Calculated properties

A Naᵢ center in MgZnO₂ (Pmc2₁) (chemically ordered alloy) was studied in DD-RSH-CAM, where its d_min(Na–O), q = +1 equals 2.15 Å.
Within RPBE on r²SCAN geometries, the recoil ejection of MoN from the surface of initially adsorbate-free Mo(110) slab with N added at an areal density of 4.8 nm⁻² (whole-group outward normal kick of MoN (shared ligands counted), surface bonds 10 Mo-Mo + 1 Mo-N + 2 N-Mo, Mo depth 0.94 Å below the highest atom, 0.84 nm² cell at 0 K) (remark: the same calculation in r2SCAN missed its lab check on differences between elements' cohesive energies) is found to have an energy to remove a neutral MoN fragment to infinity without any relaxation of 10.13 eV.
Within r²SCAN molecular dynamics, one impact of a neutral 25 eV Xe atom on bare monoclinic HfO2(-111) (incident along the normal, on a line that passes 0.80 Å from O 1.2 Å below the top and 1.59 Å from Hf 1.2 Å below the top, slab at 0 K, at the moment of the greatest force on the projectile) (remark: one trajectory, not a mean) is found to have a total force on the impinging particle of 25.3 eV/Å, a d(projectile–nearest Hf) of 2.10 Å, a signed depth of the projectile from the uppermost host atom (positive downward) of -0.09 Å and a kinetic energy of the projectile of 7.96 eV.
the gas-phase ligand exchange Ru(dmpd)2 + AlCl3 → Ru(dmpd)Cl + Al(dmpd)Cl2 (dmpd: 2,4-dimethylpentadienyl) was studied in ωB97M-V//ωB97X-D3(BJ) (remark: not checked against measurements), where its enthalpy of the singlet transition state for step 1 of 2 relative to the separated reactants at 298 K equals -26.6 kJ mol⁻¹.
Within HSE06-D3(BJ)//r²SCAN+rVV10, the reaction SiH2Cl2(g) + NH2* → NH(SiH2Cl)* + HCl(g) (exchange with a surface group; the two bonds swap partners) at a surface Al atom on otherwise pristine AlN(101̄0) surface (with H bonded to a neighboring N, cell area 1.23 nm²) (remark: not checked against measurements; the reference surface relaxed to a lower form; the surface rearranged as it relaxed) is found to have an adsorption energy E_ads of the reactant (negative = exothermic) of -3.51 eV and an energy of reaction ΔEr (reactants and products both separated) of -0.20 eV.
Within PW6B95-D3(BJ)//ωB97X-D3(BJ), F + AlH(CH₃)₂ → HF + AlH(CH₂)(CH₃) (abstraction, gas phase) (remark: the same calculation in ωB97M-V missed its lab check on activation energies; the saddle lies below the separated products) is found to have an activation enthalpy at 298 K relative to the separated reactants on the doublet surface of -186.0 kJ mol⁻¹.
The reaction ZrI4* → Zr vacancy + ZrI4(g) at a top Zr atom (originally bonded to 6 F) on ZrF₄ in amorphous form (1.39 nm^2 surface supercell) was studied in RPBE//r²SCAN+rVV10 (remark: not checked against measurements; one site of one small amorphous model), where its etch product desorption energy equals 0.09 eV.
The band of the O-H stretch of weakly hydrogen-bonded OH bonded to two Al and Mo (one mode per cell) at the reacting site before the step O-H* + (O)2MoF4* → (O)3MoF3* + HF (earlier: MoF6 binds at O-H and loses F as HF, then the grafted group loses F as HF to another O-H) on hydroxylated α-Al2O3(0001), with 15.3 bridging OH per nm² (1.4 nm² cell) was studied in DFT (PBEsol), where its bond length averaged over the stretching bonds equals 0.976 Å.